HSE06+rVV10 on r²SCAN+rVV10 geometries predicts that one Co atom on a substrate-free GaSe single layer with an isolated Se vacancy in the uppermost Se plane (where it lands from above, in a periodic sheet of 63 atoms) has a HOMO energy relative to the vacuum level on the atom's side of -6.01 eV and a lowest unoccupied eigenvalue aligned to the electrostatic vacuum potential on the atom's side of -3.79 eV.
r2SCAN gives Si–vacancy pair on the Zr sublattice in zirconium disilicide (ZrSi2) (space group Cmcm) (remark: not checked against measurements) a binding energy of the complex for Zr vacancy and Si on Zr's site (positive = bound) of 0.11 eV.
r²SCAN+rVV10 gives an O atom (bonded to C, and to Ru of the surface) of intact adsorbed tBuCOOH on uncovered (0001) face of ruthenium (coverage 0.99 per nm²) an oxygen–carbon bond length of 1.24 Å, a r(O_ads–Ru_surf) of 2.13 Å and a height above the topmost non-hydrogen atom of the adsorbate-free surface of 2.1 Å.
r²SCAN ΔSCF on r²SCAN+rVV10 geometries gives a Mo atom (in ClMoO2; bonded to 2 O and Cl, and to 2 Ge of the surface) of the adsorbed product of the step MoO2Cl2 → MoO2Cl* + Cl* on clean Ge(100)-p(2×2) surface with asymmetric dimers (coverage 0.78 per nm²) (remark: its lab check passed, but had no case like this; its calibration, in a metal, may not carry over; the product may have lower forms; less sure, as electrons probably drifted into a level that the hole pulls down; less sure for a transition metal in a compound) a Mo 3d5/2 core-electron binding energy (CEBE) from the adsorbate-free substrate's vacuum level on a scale anchored to one measured line of 234.97 eV.
HSE06 on r²SCAN+rVV10 geometries predicts that a freestanding HfO2 membrane with (100) faces and 6 cation layers, derived from the monoclinic P21/c polymorph (2×1 cell, bare) (remark: this method missed its lab check; the k-mesh can miss a band edge) has an E_vac − E_VBM(bulk) averaged over both surfaces of 8.67 eV.
B2GP-PLYP-D3(BJ)//ωB97X-D3(BJ) gives ion-pair production in the gas phase (e + RuO2F2 → RuOF2⁺ + O⁻ + e) (remark: not checked against measurements; a ground state's spin is unsure) an Eth (thermochemical, 0 K) of 13.44 eV.
PBEsol + transition-state theory with r²SCAN vibrations predicts that V_Ca-V_Si divacancy in calcium monosilicide (CaSi) (space group Cmcm) (remark: the same calculation in r2SCAN missed its lab check on diffusion in compounds; a lower path may exist) has a log10 Dd ∥ b (defect diffusivity in cm²/s, T = 300 °C) of -20.2.
PBE0-D3(BJ)//ωB97X-D3(BJ) gives gaseous AlMe(Me-amd) (name: (N,N'-dimethylacetamidinato)(methyl)aluminium) (remark: not checked against measurements) an IP_vert of 6.03 eV, an adiabatic ionization energy (AIE) of 4.98 eV, a vertical electron affinity of -0.03 eV, an adiabatic EA of 0.28 eV and a negative-ion vertical detachment energy of 0.65 eV.
ωB97M-V//r²SCAN+rVV10 predicts that the reaction Mg* + F* + Si(CH3)3(OCH3)(g) → Mg(OCH3)* + SiF(CH3)3(g) at a top Mg atom (originally bonded to 5 F) on MgF2 surface with (110) orientation (1.58 nm² cell) (remark: not checked against measurements) has a reaction energy for uptake of the ligand of 0.09 eV.
harmonic transition-state theory on optB88-vdW//rev-vdW-DF2 gives the reaction Rh(CH3C(O)CHC(CH2)O)(acac)* → Rh(acac)* + CH3C(O)CHC(CH2)O* on Rh(111) precovered with 2.5 I per nm² (1.57 nm² cell, acac: acetylacetonate) (remark: the same calculation in rev-vdW-DF2 missed its lab check on clean surfaces' barriers; DFT didn't follow the whole path) a log10 of the forward rate constant in s⁻¹ at 200 °C of -0.4, a log10 of the forward rate constant in s⁻¹ at 300 °C of 2.1, a log10 of the forward rate constant in s⁻¹ at 400 °C of 3.9 and a log10 of the reverse reaction rate per site in s⁻¹ at unit coverages and 300 °C of 5.3.
transition-state theory on r²SCAN-D4//PBE0-D3(BJ) gives the gas-phase reaction Ru(iPr-amd)3 + H2O → Ru(OH)(iPr-amd)2 + HiPr-amd (iPr-amd: N,N'-diisopropylacetamidinato) (remark: not checked against measurements; the saddle lies below the separated products; the barrier from the reactants' complex may be much higher) a log10(k′/s⁻¹), with k′ the pseudo-first-order rate constant at 100 Pa co-reactant and 200 °C of -4.5, a log10(k′/s⁻¹), with k′ the pseudo-first-order rate constant at 100 Pa co-reactant and 300 °C of -3.4 and a log10(k′/s⁻¹), with k′ the pseudo-first-order rate constant at 100 Pa co-reactant and 400 °C of -2.6.
PBEsol gives Ga at an interstitial site in 3C-silicon carbide (space group F-43m) (in the lowest form on its migration path) (remark: a rival form or path lies close; not checked against measurements) a relaxation volume in charge state +3 with the Fermi level at the valence band maximum of 12.9 Å3 and a V_rel (q = +3, EF = CBM) of 11.0 Å3.
r²SCAN+rVV10 predicts that a freestanding Hf0.5Zr0.5O2 membrane with (011) faces and 8 cation layers, derived from the monoclinic P21/c polymorph (Hf and Zr in alternate planes, 1×2 cell, bare) (remark: this method missed its lab check) has an expansion (+) or contraction (−) of the 1–2 cation layer spacing relative to bulk (numbering starts at the outermost layer, both faces averaged) of -17.4 %, an expansion (+) or contraction (−) of the 2–3 cation layer spacing relative to bulk (numbering starts at the outermost layer, both faces averaged) of 6.1 %, an expansion (+) or contraction (−) of the 3–4 cation layer spacing relative to bulk (numbering starts at the outermost layer, both faces averaged) of -3.5 % and an expansion (+) or contraction (−) of the 4–5 cation layer spacing relative to bulk (numbering starts at the outermost layer, both faces averaged) of 1.7 %.
HSE06 on r²SCAN geometries gives an In atom (bonded to 5 O at 2.06 to 2.23 Å) in amorphous indium gallium oxide with an atomic In:Ga ratio of 1:2 (defect-free, quenched sample 1) (remark: such values missed their lab check, which had only other elements; a learned potential made the glass) a ¹¹⁵In quadrupolar coupling constant C_Q of 279 MHz.
HSE06 on r²SCAN geometries gives GaAs (F-43m) with Zn on 6.25% of the Ga sites (1.4×10²¹ cm⁻³) (periodic array of neutral dopants, at the undoped r2SCAN lattice, no spin-orbit coupling) (remark: not checked against measurements) a dopant-induced VB edge shift (host-core reference) of 0.134 eV, a Bloch spectral weight of the VB edge of 98 %, a percentage contribution of zinc to the valence band maximum (VBM) of 2.6 %, a ΔE_CBM (doped minus undoped, host cores aligned) of 0.114 eV, a Bloch character retained by the conduction band edge of 97 % and a Zn contribution to the conduction band minimum of 1.6 %.
r2SCAN gives an unsupported (010) film with a thickness of 1.84 nm, made of nickel monosilicide (NiSi) (space group Pnma) (11 atomic layers, with 3.5 O atoms/nm² adsorbed in an ordered layer on the top face, 300 K, current along [100]) (remark: not checked against measurements) a ballistic conductance normalised to width of 11.3 G₀/nm, a ballistic conductance normalised to cross-sectional area of 0.476 ×10¹⁵ S/m², a ballistic conductance per unit area normalised by its bulk value of 0.736, a conductivity relative to bulk at the same constant relaxation time of 0.540 and a ballistic conductance normalized to the clean-film value in the same crystallographic direction of 0.780.
scalar-relativistic ωB97M-V gives an isolated pair of neutral As and Br atoms (lowest electronic state found, head-on collision, by centre-of-mass energy) (remark: not checked against measurements) a distance of closest approach r0 at E = 1 eV of 1.801 Å, a distance of closest approach r0 at E = 3 eV of 1.722 Å, a distance of closest approach r0 at E = 10 eV of 1.563 Å, a distance of closest approach r0 at E = 30 eV of 1.350 Å, a distance of closest approach r0 at E = 100 eV of 1.072 Å and a distance of closest approach r0 at E = 300 eV of 0.825 Å.
r²SCAN+rVV10 on r²SCAN geometries gives the recoil ejection of SiCl from the surface of hydrogen-terminated silicon (111) surface (one H per topmost atom) after replacing 0.9 hydrogen atoms per square nanometer with chlorine (kick along the outward normal to the group SiCl as a whole, which has 3 Si-Si bonds to the surface and whose Si lies 2.09 Å below the highest atom, 1.15 nm² cell at 0 K) (remark: the same calculation in r2SCAN missed its lab check on differences between elements' cohesive energies) an energy cost of removing a neutral SiCl group with both fragment and surface held rigid of 6.54 eV.
r²SCAN+rVV10 predicts that TiCl4 adsorbed on bare Ta(110) (coverage 0.81 per nm², intact) has a length of the shortest adsorbate-to-surface Ti-Ta bond of 2.63 Å, a length of the shortest adsorbate-to-surface Cl-Ta bond of 2.65 Å and a largest change in Ti-Cl bond length on adsorption of 0.301 Å.
LAK with a full core hole on r²SCAN geometries predicts that an O atom (of a hydroxyl; neighbours Ga at 1.88 Å (which has 4 O), Zn at 2.03 Å (4 O), Zn at 2.14 Å (6 O); H at 1.020 Å; 1.02 Å from the defect) at interstitial H (charge +1; as a hydroxyl; nearest metals Ga at 2.3 Å, Ga at 2.3 Å, Zn at 2.7 Å, In at 2.8 Å and Zn at 3.0 Å) in In-Ga-Zn oxide (amorphous, 2:1:2 metal atomic ratio) (remark: such values missed their lab check; a learned potential made the glass) has an oxygen K-edge absorption threshold shift ΔE relative to the same atom in the absence of the defect of 1.26 eV and a shift of the intensity-weighted mean energy of the O K-edge absorption vs. the same atom with the defect absent of 1.23 eV.
binary-encounter-Bethe (BEB) theory on Hartree-Fock orbitals with an ωB97M-V threshold gives gaseous SnCl4(PMe3) (name: tetrachloro(trimethylphosphine)tin) (remark: not checked against measurements) a total ionisation cross section σ_ion for 70 eV electrons of 26.8 Å², a total ionisation cross section σ_ion for 100 eV electrons of 25.8 Å², a total ionisation cross section σ_ion for 200 eV electrons of 19.9 Å², a total ionisation cross section σ_ion for 500 eV electrons of 11.4 Å² and a total ionisation cross section σ_ion for 1000 eV electrons of 6.85 Å².
PBE0-D3(BJ) predicts that the gas-phase reaction BCl3 + NH3 → BCl2(NH2) + HCl (remark: not checked against measurements) has a reaction enthalpy change, ΔH_rxn (298 K) of -52.2 kJ/mol and a reaction entropy change at 298 K, 1 bar of -1 J/(mol K).
r²SCAN+rVV10 gives an unsupported (11-20) nanosheet of 10 cation layers taken from the wurtzite polymorph of ZnO (P6_3mc) (with 1 HCl taken up on each face per 29 Å² cell) (remark: the same calculation in HSE06 missed its lab check; sensitive to the arrangement of H; the k-mesh can miss a band edge) an E_vac − E_VBM(bulk) averaged over both surfaces of 7.16 eV.
r2SCAN gives Al (space group Fm-3m) (under a constant hydrostatic pressure of 4 GPa, in tension along [100], other stresses relaxed, stress and strain counted from the hydrostatic state) (remark: not checked against measurements; approximate; only a few wavevectors were tested) a Cauchy stress at the first lattice instability (soft-phonon type) of 14.9 GPa and a tensile engineering strain at first instability of 17.5 %.
PBEsol gives Ir replacing Mo in C11b molybdenum disilicide (remark: not checked against measurements) a relaxation volume of -0.4 Å3, a dE_f/dε for biaxial strain in the (001) plane, tension positive of -37 meV/% and a dE_f/dε (uniaxial stress ∥ [100], tensile ε > 0) of -14 meV/%.
ωB97M-V//ωB97X-D3(BJ) gives the vapor-phase elimination of atomic H from SiH(OH)3 to give Si(OH)3 (remark: not checked against measurements) a dissociation energy at 0 K of 4.15 eV.
r²SCAN+rVV10 predicts that the reaction MoCl5 → MoCl4* + Cl* at a full inhibitor layer of 1,3-dimethylimidazol-2-ylidene (bound by IMe → C5H7N2* + ½ H2; 3.4 per nm²), less one molecule per cell, on clean (110) facet of W (1.48 nm² cell) (remark: an unconfirmed saddle) has a transition-state Mo–Cl distance (reacting atoms) of 2.89 Å, a transition-state Mo–W distance (reacting atoms) of 2.91 Å and a transition-state Cl–W distance (reacting atoms) of 2.75 Å.
r²SCAN+rVV10 gives a C atom (in C5MoO5; bonded to O, and to 3 Ir of the surface) of reacted Mo(CO)6 (split into C5MoO5 (on Ir and O) and CO (on Ir)) on Ir(111)-(2×2) with 0.25 ML of O in fcc sites (coverage 0.98 per nm²) (remark: other products may be lower) a carbon–oxygen bond length of 1.24 Å, a shortest C–Ir bond length to the surface of 2.00 Å, a longest C–Ir bond length to the surface of 2.11 Å and a height above the topmost non-hydrogen atom of the adsorbate-free surface of 0.1 Å.
r²SCAN+rVV10 gives ZrO2:(Gd,F) in the polar Pca2₁ phase, 6.25% cation-site Gd and 3.12% anion-site F (stress-free, one quasi-random Zr30Gd2O62F2 cell) an average AIM (Bader) charge of Gd of 2.22 e, an average AIM (Bader) charge of Zr of 2.69 e, an average AIM (Bader) charge of O of -1.35 e and an average AIM (Bader) charge of F of -0.82 e.
ωB97M-V/C-PCM//B3LYP-D4 gives aqueous-phase Zn–O bond scission by HCl in the Zn(OH)(H2O)2–OIn(OH)2(H2O) cluster model of In-, Ga-, Zn- or Sn-based oxides (IGZO, ITO, etc.) (3 further explicit waters, etchant at 1 mol/L, its parts already together, a path on which the metal first binds the new group) (remark: this method missed its lab check; the metal has fewer neighbors than in many solids, so may react far more easily than its film; the metal may hold too few waters; ωB97M-V's barriers on metals are below measured ones; forms with a further bridge, which can be much lower, were left out) a ΔG‡ at 25 °C (maximum rise in G from the reactants or any prior minimum) of 22.7 kJ/mol and a log10 k (Eyring, per bond, k in s⁻¹, 25 °C, 1 M preassociated etchant) of 8.8.
B2GP-PLYP-D3(BJ)//ωB97X-D3(BJ) gives the vapor-phase elimination of atomic O from COF2 to give CF2 (remark: not checked against measurements) a dissociation energy at 0 K of 6.77 eV.
detailed balance with unit sticking on RPBE//rev-vdW-DF2 predicts that the SiH3F adsorbate on Mo(110) (remark: the same calculation in rev-vdW-DF2 missed its lab check on binding energies) has a log10 k_des(200 °C) in s⁻¹ of -3.3, a log10 k_des(300 °C) in s⁻¹ of 0.1 and a log10 k_des(400 °C) in s⁻¹ of 2.5.